Computed values

Ti2NbMo3 [Amm2] by r2SCAN → a 3.207 Å, unit-cell parameter b 4.381 Å, unit-cell edge length c 13.82 Å, crystal density 8.149 g cm⁻³, mean nearest-neighbour (NN) spacing 2.715 Å, shortest interatomic distance d_min 2.707 Å
tetragonal IrZrSb [No. 111] by PBEsol → average volume per atom 21 Å³/atom